Simulation summary

We ran optB88-vdW//r2SCAN+rVV10 on the reaction BuSH → SBu* + H* (by S-H scission, on the surface's metal atoms; BuSH = butanethiol) on bare cubic TaN(100), distorted (1.54 nm² cell) (remark: r2SCAN+rVV10 missed its lab check on barriers; a structure isn't fully relaxed; its electronic state is in doubt; the ideal slab's distortion is peculiar to this cell) and found that its activation energy Ea referenced to the adsorbed state is 0.16 eV and its transition-state energy relative to the separated reactants is -1.16 eV. When (cyclopentadienyl)tris(dimethylamido)zirconium adsorbed on a full inhibitor layer of butanethiol (bound by BuSH → C4H9S* + ½ H2; 6.1 per nm²) on clean W(110) (1.48 nm² supercell) is calculated with optB88-vdW//r2SCAN+rVV10 (remark: not checked against measurements), the molecular ΔE_ads (negative for binding) is -0.69 eV. When tricarbonyl(trimethylenemethane)ruthenium adsorbed on a full inhibitor layer of (dimethylamino)trimethylsilane (bound by SiMe3(NMe2) + H* → SiC3H9* + C2H7N; 2.8 per nm²), less one molecule per cell, on wurtzite CoO(0001) with 5.7 bridging OH per nm² (a model of native cobalt oxide) (1.40 nm² periodic slab, gas held at 10 Pa) is calculated with transition-state theory on r2SCAN+rVV10 (remark: not checked against measurements; with estimated vibrations), the base-10 logarithm of the equilibrium fractional coverage of the intact adsorbate at 250 °C, without reactions is -6.4. When the reaction Ru(cymene)* + H2 → RuH(cymene)* + H* (with that H on an atom that held the fragment) on amorphous MoO3 with 4.1 OH per nm² (a model of molybdenum's native oxide), carrying the product of Ru(cymene)(chd) → Ru(cymene)* + chd (1.46 nm² cell, gas at 10 Pa) is calculated with transition-state theory on rev-vdW-DF2//r2SCAN+rVV10 (remark: not checked against measurements; a lower path may exist; from a constrained structure, not a true saddle; includes a rearrangement of the surface; one patch of a glass that a learned potential made; the precursor's own reaction is doubtful; the product can fall back, so it assumes a further step that takes 1 s; with estimated vibrations), the log10 of the net rate per site in s⁻¹ at 150 °C, for this reaction in the absence of competing ones is -10.2, the log10 of the net rate per site in s⁻¹ at 250 °C, for this reaction in the absence of competing ones is -10.2, the log10 of the net rate per site in s⁻¹ at 350 °C, for this reaction in the absence of competing ones is -10.2 and the log10 of the net rate per site in s⁻¹ at 450 °C, for this reaction in the absence of competing ones is -10.2.